Computed values

With rev-vdW-DF2, we obtain for Ti(N(CH3)2)4* → Ti(N(CH3)2)3* + N(CH3)2* on Si-terminated C54-TiSi2(111) with 5.5 I nm⁻² preadsorbed (lateral cell area: 1.82 nm²) (remark: this method missed its lab check on clean surfaces' barriers; the barrier may be too high, as the path starts above the reactants' lowest state; the layer rearranges into a higher form than its reference, and a lower one may exist; the clean surface was searched harder than the layer; it binds differently on the clean surface) an E_TS(covered) − E_TS(clean), both relative to the gas phase of 1.22 eV. Calculations on ZnO (P63mc) with Ti on 6.25% of the Zn sites (2.6×10²¹ cm⁻³) (periodic array of neutral dopants, at the undoped r2SCAN lattice, site symmetry m, no spin-orbit coupling) with HSE06 on r2SCAN geometries (remark: this method missed its lab check; another form is close in energy, and other methods may prefer it) yield a calculated bandgap shift of the undoped host with the same number of added electrons and a uniform compensating background of -0.273 eV, an optical bandgap increase of the undoped host with as many excess electrons in a homogeneous neutralizing background of 1.819 eV, an optical mass m_opt with the donors replaced by host atoms and jellium at the same free-electron count of 0.531 m0 and an intraband plasma frequency of the pure host at equal electron doping with a homogeneous neutralizing background of 2.62 eV. With r2SCAN on HSE06 geometries, we obtain for a Ta substitutional on Zr complexed with a Hf substitutional on Zr in baddeleyite (zirconia) (charge 0, spin 1/2, about C1 symmetry, nucleus: O with 1 Ta at 2.04 Å and 2 Zr at 2.05 to 2.18 Å, 2.04 Å from the atom with the most spin) (remark: in a test radical the isotropic part was over 25% off the all-electron value) an isotropic ¹⁷O HFCC of 0.66 MHz and a ¹⁷O dipolar hyperfine coupling T (A∥ = a_iso + 2T) of -2.03 MHz. With r2SCAN+rVV10, we obtain for one NH3 molecule in TiSi2O6 (amorphous) (at one cell's bottleneck, in a ring of 3 Ti, 3 Si and 6 O atoms, centred 1.84 Å from the nearest atom of the undisturbed glass, closest contact H to O 2.00 Å, at the transition state) (remark: a learned potential made the glass) a guest harm. vib. freq. (7th highest, glass fixed) of 660 cm⁻¹, a guest harm. vib. freq. (8th highest, glass fixed) of 610 cm⁻¹, a guest harm. vib. freq. (9th highest, glass fixed) of 460 cm⁻¹, a guest harm. vib. freq. (10th highest, glass fixed) of 380 cm⁻¹ and a guest harm. vib. freq. (11th highest, glass fixed) of 160 cm⁻¹. Calculations on the reaction CH3CH2CH* → CH3CH2C* + H* on Ir(100) with RPBE//rev-vdW-DF2 yield an activation barrier relative to the adsorbed reactant of 0.20 eV. Calculations on vacancy-mediated migration of Sb in niobium trialuminide (NbAl3) [I4/mmm, #139] (occupying the Al lattice site, associated with a missing Al atom) with DFT-r2SCAN yield a Q_Bader(Sb), lowest-energy state of -1.38 e, a local magnetic moment on Sb in the most stable configuration of 0 Bohr magnetons, a relaxation volume in the lowest-energy state of 2.7 Å³, a d_min(Sb-Al) in the lowest-energy configuration of 2.76 Å and a d_min(Sb-Nb) in the lowest-energy configuration of 2.84 Å. With RPBE//rev-vdW-DF2, we obtain for the reaction Ni(EtCp)2* → Ni(cyclo[C(CHCH3)CHCHCHCH])(EtCp)* + H* on Al-terminated NiAl(100) an activation barrier relative to the adsorbed reactant of 1.06 eV and an apparent activation energy relative to the gas-phase reactant of 0.39 eV. With r2SCAN on HSE06 geometries, we obtain for a vanadium substitutional on Hf in monoclinic hafnium oxide (charge -2, spin 3/2, about C1 symmetry, nucleus: O with 2 Hf at 1.96 to 2.06 Å and 1 V at 2.04 Å, 2.04 Å from the atom with the most spin) (remark: in a test radical the isotropic part was over 25% off the all-electron value) an isotropic ¹⁷O HFCC of 1.45 MHz and a ¹⁷O dipolar hyperfine coupling T (A∥ = a_iso + 2T) of -0.73 MHz. With rev-vdW-DF2, we obtain for the elementary step *HI → *H + *I on the Co/Si-terminated (110) surface of CoSi2 (remark: not checked against measurements) a ΔE_rxn (species adsorbed separately) of -1.24 eV. Calculations on the TiN/o-Hf0.5Zr0.5O2/TiN stack in short circuit ((001)-oriented Pca2_1 film, Ti-terminated (111) electrodes) (thickness 8 cation planes, ordered alloy, rock-salt TiN strained to the film's in-plane lattice, abrupt single-domain, P relative to the cubic fluorite reference, Pt in place of the metal of the top interface's first electrode plane, P oriented toward the top interface) with spin-polarized r2SCAN+rVV10 on geometries relaxed without spin (remark: the same calculation in HSE06 missed its lab check; an electrode reconstructed) yield an electron barrier height for polarization directed away from the interface of 1.13 eV, a φ_Bn at the interface where P points from the film into the electrode of 2.86 eV, a p-type Schottky barrier with polarisation pointing away from the interface of 3.52 eV and a depth of the valence-band maximum below the electrode Fermi level (P toward the interface) of 1.79 eV. With DFT-PBEsol, we obtain for the band of the O-H stretch of hydrogen-bonded OH bonded to three Al (the lower in wavenumber of 2 such; one mode per cell) at the reacting site after the step O-H* + HfCl4 → O-HfCl3* + HCl on hydroxylated α-Al2O3(1-102) surface with 4.1 terminal and 4.1 bridging OH groups per nm² (A_cell = 1.2 nm²) (remark: such values missed their lab check in r2SCAN+rVV10; the product may have lower forms) a harmonic frequency of 2096 cm⁻¹. Calculations on an O atom (bonded to 1 In, 1 Ga and 1 Zn; 2.85 Å from the defect) at an O vacancy holding two H (charge +2; as one H on metal and a hydroxyl; the missing O was bonded to 2 In, 1 Ga and 1 Zn; nearest metals Zn at 2.0 Å, In at 2.2 Å, In at 2.3 Å, Ga at 2.5 Å and In at 3.4 Å) in amorphous mixed oxide of indium, gallium and zinc in the atomic proportions 1:2:1 with DFT-r2SCAN (remark: such values missed their lab check; a learned potential made the glass) yield a ¹⁷O quadrupole coupling constant (C_Q) of 5.46 MHz and an EFG tensor asymmetry of 0.25. With harmonic transition-state theory on RPBE//rev-vdW-DF2, we obtain for the elementary step SiH3CH3* → SiH2CH3* + H* on CoSi(100) (Co/Si termination) precovered with 1.9 cyclopentadienyl (Cp) per nm² (lateral cell area: 1.56 nm²) a log10 of the reverse rate constant in s⁻¹ at 300 °C, per site at unit coverages of 10.1 and a log10(s_r) at 300 °C, with s_r the reactive sticking coefficient without blocking by the layer of -0.6. Calculations on the reaction CuI(g) + Si2Cl6(g) → Cu(SiCl3)(g) + SiCl3I(g) with ωB97M-V//ωB97X-D3(BJ) (remark: not checked against measurements) yield a singlet TS enthalpy relative to isolated reactants (T = 298 K) of 20.8 kJ/mol. With r2SCAN+rVV10//rev-vdW-DF2, we obtain for the reaction Rh(EtCp)(cod)* → Rh(cyclo[CH2CH2CHCHCH2CHCHCH])(EtCp)* + H* on Rh(211) precovered with 1.1 (EtCp) per nm² (1.78 nm² cell, cod: 1,5-cyclooctadiene) (remark: the same calculation in rev-vdW-DF2 missed its lab check on clean surfaces' barriers; the slab's lower magnetic state isn't used) an apparent activation energy relative to the gas-phase reactant of -2.43 eV and an E_TS(covered) − E_TS(clean), both relative to the gas phase of 0.93 eV. Calculations on a regular Si-O bond near the interface of SiO2 on Si(001) (0.5 Å into the Si from interface 1, total charge 0, reaction: Si-O + H2 → Si-H + H-O) with HISS + transition-state theory with a kT/h prefactor (remark: one path at one site in one model; not checked against measurements) yield a base-10 logarithm of the zero-point-corrected forward rate in s⁻¹ at 125 °C of -15.6, a base-10 logarithm of the zero-point-corrected forward rate in s⁻¹ at 400 °C of -3.7, a log10 of the backward rate constant in s⁻¹, including ZPE correction, at 125 °C of -0.6 and a log10 of the backward rate constant in s⁻¹, including ZPE correction, at 400 °C of 5.2.